compound & symmetry & functional & result \\
\hline
monoclinic Sn3SrS4 & No. 6 & r2SCAN+rVV10 & maximum phonon frequency 313 cm⁻¹; highest LO phonon frequency at Γ 313 cm⁻¹; arithmetic mean of the phonon frequencies 150 cm⁻¹; Debye characteristic temperature from the first moment of the phonon spectrum 288 K; widest gap in the phonon density of states 0 cm⁻¹; phonon zero-point energy E_ZP 28.0 meV atom⁻¹ \\
tetragonal Al2Au2Ce & No. 129 & r²SCAN & maximum phonon frequency 322 cm⁻¹; arithmetic mean of the phonon frequencies 155 cm⁻¹; Debye characteristic temperature from the first moment of the phonon spectrum 297 K; widest gap in the phonon density of states 121 cm⁻¹; phonon zero-point energy E_ZP 28.8 meV atom⁻¹; specific heat at constant volume at 298 K 0.199 kJ/(kg K) \\